DFT results

YLu3S3O4 (Amm2) by SCAN (remark: doubtful: it includes the strain energy of another functional's geometry) => energy of mixing from Y4S3O4 and Lu4S3O4 in the Amm2 structure 7.017 meV/atom